Computed values

Calculations on the formation of [Hg(C3H4N2)(H2O)5]²⁺ from [Hg(H2O)6]²⁺ and C3H4N2 in aqueous solution with release of H2O (ligand, in any protonation state: imidazole) with PBE0-D3(BJ)/SMD//B3LYP-D4 with no outer waters (remark: the same calculation in ωB97M-V/SMD missed its lab check; the method's mean absolute error on like measurements is 8.8 log units) yield a log10 of the complex formation constant at 25 °C of 8.8.
With LC-ωPBE-D3(BJ)/SMD//B3LYP-D4 with no outer waters, we obtain for the aqueous complexation reaction [Ga(H2O)6]³⁺ + Cl⁻ = [GaCl(H2O)5]²⁺ + H2O (remark: the same calculation in ωB97M-V/SMD missed its lab check; the method's mean absolute error on like measurements is 8.8 log units) a log10 of the complex formation constant at 25 °C of 12.3.
Calculations on the aqueous equilibrium [Zn(H2O)6]²⁺ + HPO4²⁻ ⇌ [Zn(HPO4)(H2O)5] + H2O (ligand, in any protonation state: phosphate) with LC-ωPBE-D3(BJ)/SMD//B3LYP-D4 with no outer waters (remark: the same calculation in ωB97M-V/SMD missed its lab check; the method's mean absolute error on like measurements is 8.8 log units) yield a log10 of the complex formation constant at 25 °C of 13.0.
Calculations on the anation of [La(H2O)9]³⁺ by C2H3O2⁻ in aqueous medium to yield [La(C2H3O2)(H2O)8]²⁺ and H2O (ligand, in any protonation state: acetate) with PBE0-D3(BJ)/SMD//B3LYP-D4 with no outer waters (remark: the same calculation in ωB97M-V/SMD missed its lab check; the method's mean absolute error on like measurements is 8.8 log units) yield a log10 of the complex formation constant at 25 °C of 5.9.
With PBE0-D3(BJ)/SMD//B3LYP-D4 with 12 explicit outer waters, we obtain for the formation of [Cu(C2H4NO2)(H2O)3]⁺ from [Cu(H2O)6]²⁺ and C2H4NO2⁻ with release of 3 H2O in aqueous solution (ligand, in any protonation state: acetohydroxamate) (remark: the same calculation in ωB97M-V/SMD missed its lab check; the method's mean absolute error on like measurements is 2.2 log units) a log10 of the complex formation constant at 25 °C of 11.9.
With ωB97M-V/SMD//B3LYP-D4 with 12 explicit outer waters plus a DLPNO-CCSD(T) correction found without them, we obtain for the reaction [TiF5(H2O)]⁻ + F⁻ ⇌ [TiF6]²⁻ + H2O in aqueous solution (remark: the same calculation in ωB97M-V/SMD missed its lab check; the method's mean absolute error on like measurements is 2.3 log units) a log10 of the complex formation constant at 25 °C of 3.3.
Calculations on the aqueous equilibrium [Zn(H2O)6]²⁺ + C7H5O2⁻ ⇌ [Zn(C7H5O2)(H2O)5]⁺ + H2O (ligand, in any protonation state: benzoate) with LC-ωPBE-D3(BJ)/SMD//B3LYP-D4 with no outer waters (remark: the same calculation in ωB97M-V/SMD missed its lab check; the method's mean absolute error on like measurements is 8.8 log units) yield a log10 of the complex formation constant at 25 °C of 6.2.
Calculations on the aqueous equilibrium [Fe(H2O)6]³⁺ + C6H5O7³⁻ ⇌ [Fe(C6H5O7)(H2O)3] + 3 H2O (ligand, in any protonation state: citrate) with PBE0-D3(BJ)/SMD//B3LYP-D4 with 12 explicit outer waters (remark: the same calculation in ωB97M-V/SMD missed its lab check; the method's mean absolute error on like measurements is 2.2 log units) yield a log10 of the complex formation constant at 25 °C of 19.7.
Calculations on the reaction [Fe(H2O)6]²⁺ + C2H3O2⁻ ⇌ [Fe(C2H3O2)(H2O)5]⁺ + H2O in aqueous solution (ligand, in any protonation state: acetate) with ωB97M-V/SMD//B3LYP-D4 with 12 explicit outer waters (remark: this method missed its lab check; the method's mean absolute error on like measurements is 1.8 log units) yield a log10 of the complex formation constant at 25 °C of 2.7 and a standard Gibbs free energy of reaction at 25 °C of -15.1 kJ mol⁻¹.
With r2SCAN-D4/SMD//B3LYP-D4 with 12 explicit outer waters, we obtain for the reaction [Fe(H3SiO4)(H2O)5]²⁺ + H3SiO4⁻ ⇌ [Fe(H3SiO4)2(H2O)4]⁺ + H2O in aqueous solution (ligand, in any protonation state: silicate) (remark: the same calculation in ωB97M-V/SMD missed its lab check; the method's mean absolute error on like measurements is 1.9 log units) a log10 of the complex formation constant at 25 °C of 4.3.
Calculations on the reaction [Au(H2O)2]⁺ + CH4N2S ⇌ [Au(CH4N2S)(H2O)]⁺ + H2O in aqueous solution (ligand, in any protonation state: thiourea) with LC-ωPBE-D3(BJ)/SMD//B3LYP-D4 with no outer waters (remark: the same calculation in ωB97M-V/SMD missed its lab check; the method's mean absolute error on like measurements is 8.8 log units) yield a log10 of the complex formation constant at 25 °C of 19.1.
With ωB97M-V/C-PCM//B3LYP-D4 with no outer waters, we obtain for the aqueous equilibrium [Mn(H2O)6]²⁺ + C2H6O7P2²⁻ ⇌ [Mn(C2H6O7P2)(H2O)4] + 2 H2O (ligand, in any protonation state: 1-hydroxyethane-1,1-diphosphonate) (remark: the same calculation in ωB97M-V/SMD missed its lab check) a log10 of the complex formation constant at 25 °C of 22.3.